Computed values

Task: estimate the r2SCAN+rVV10 result for a free-standing (101) film of 8 cation layers cut from tetragonal (P42/nmc) Hf0.5Zr0.5O2 (indexed on a 3.6 × 3.6 × 5.2 Å cell, Hf and Zr in alternate planes, with 4 × (O replaced by 2 F) on each face per 45 Å² cell) (remark: not checked against measurements; the film left that phase as it relaxed, and what it became depends on the search).
Answer: average M–O_3c bond length at the higher-vacuum-level surface 2.06 angstrom, average partial charge (Bader) of O with cation coordination number 3 at the higher-vacuum-level termination -1.25 e, average M–O_4c bond length at the higher-vacuum-level surface 2.19 angstrom and average partial charge (Bader) of O with cation coordination number 4 at the higher-vacuum-level termination -1.33 e

Task: estimate the r2SCAN+rVV10 result for a polar o-phase (Pca21) ZrO2 (111) film with 5 layers of metal ions and vacuum on both sides (polar axis c, with 2 × (O replaced by 2 F) on each face per 46 Å² cell) (remark: not checked against measurements; it may have no barrier to the lower form; only metastable).
Answer: mean d(M–O_3c) at the P⁺ surface 2.13 angstrom, average Bader charge of 3-fold coordinated O on the positive polar surface -1.33 e, mean d(M–O_4c) at the P⁺ surface 2.22 angstrom and average Bader charge of 4-fold coordinated O on the positive polar surface -1.36 e

Q: What does r2SCAN+rVV10 give for a free-standing (101) film of 8 cation layers cut from polar orthorhombic (Pca21) HfO2 (polar axis c, with 3 × (O replaced by NH) on each face per 36 Å² cell) (remark: not checked against measurements; it may have no barrier to the lower form; only metastable)?
A: The mean d(M–O_3c) at the P⁺ surface is 2.11 angstrom and the average Bader charge of 3-fold coordinated O on the positive polar surface is -1.35 e.

Q: What does r2SCAN+rVV10 give for a free-standing θ-Al2O3(001) slab (C2/m) with 6 cation layers (indexed on a 11.8 × 2.9 × 5.6 Å cell, 2×1 cell, with 3 H2O taken up on each face per 34 Å² cell) (remark: not checked against measurements; some molecules are loosely bound and turn easily; sensitive to the arrangement of H)?
A: The average M–O_3c bond length at the higher-vacuum-level surface is 1.79 angstrom, the average partial charge (Bader) of O with cation coordination number 3 at the higher-vacuum-level termination is -1.66 e, the average M–O_4c bond length at the higher-vacuum-level surface is 1.93 angstrom, the average partial charge (Bader) of O with cation coordination number 4 at the higher-vacuum-level termination is -1.68 e, the avg. bond length of OH bound to 1 cation (higher-E_vac face) is 1.74 angstrom and the average net Bader charge of OH with 1 cation neighbor at the higher-vacuum-level surface is -0.81 e.

Task: estimate the r2SCAN+rVV10 result for a substrate-free ultrathin film of anatase-type TiO2 (parent space group I41/amd, (112) orientation, 6 cation layers) (with 1 × (O replaced by 2 Cl) on each face per 29 Å² cell) (remark: not checked against measurements).
Answer: mean d(M–O_3c) at the surface 1.94 angstrom and average net atomic charge (Bader) of surface oxygen with 3 cation neighbors -1.17 e

Q: What does r2SCAN+rVV10 give for an isolated ZnO(0001) slab of 3 cation planes built from the P6_3mc wurtzite phase (2×2 cell, with 2 × (F⁻ added on the positive face and H⁺ added on the negative face) per 36 Å² cell) (remark: not checked against measurements)?
A: The avg. O bond length (O CN = 3, negative polar face) is 1.90 angstrom, the mean Bader charge on O atoms coordinated to 3 cations on the negatively poled surface is -1.25 e, the mean distance from OH to its 3 neighboring cations at the surface with negative polarization charge is 2.05 angstrom and the average QTAIM charge of OH with 3 cation neighbors at the surface with negative polarization charge is -0.65 e.

Q: What does r2SCAN+rVV10 give for a free-standing (111) film of 2 cation layers cut from cubic (fluorite, Fm-3m) CeO2 (bare) (remark: not checked against measurements)?
A: The mean d(M–O_3c) at the surface is 2.34 angstrom, the average net atomic charge (Bader) of surface oxygen with 3 cation neighbors is -1.19 e, the mean d(M–O_4c) at the surface is 2.34 angstrom and the average net atomic charge (Bader) of surface oxygen with 4 cation neighbors is -1.18 e.